Ag2MgSiTe4 [I-4], temperature: 300 | DFT-PBEsol | phonon thermal conductivity κph in the best heat-conducting direction at 300 K (Boltzmann transport, PBEsol functional) 1.05 W/(m K) | average κL at 300 K without isotope scattering (PBEsol, phonon BTE) 1.04 W/(m K) | four-phonon scattering fraction for heat-carrying phonons at 300 K (BTE, PBEsol) 24.8 % | phonon mean free path at 50% cumulative lattice thermal conductivity at 300 K (BTE, PBEsol) 42.7 nm | lattice thermal conductivity along the a axis at 300 K from the Boltzmann transport equation with the PBEsol functional 1.05 W/(m K) | κL along b at 300 K (BTE, PBEsol) 1.05 W/(m K)